We ran PBEsol ΔSCF on r2SCAN+rVV10 geometries on a C atom (in C4H10Ga; bonded to 2 H, C and Ga; C-C 1.53 Å, C-Ga 1.98 Å) of reacted GaEt3 (split into C4H10Ga (on O) and C2H5 (on Ga)) on adsorbate-free β-Ga2O3(010) (coverage 0.73 × 10¹⁴ cm⁻²) (remark: its lab check passed, but had no case like this; the surface is metastable, as it has a lower form; other products may be lower) and found that its C 1s core ionization energy (relative to the vacuum level of the surface with no adsorbate, calibrated using one experimental peak) is 290.24 eV.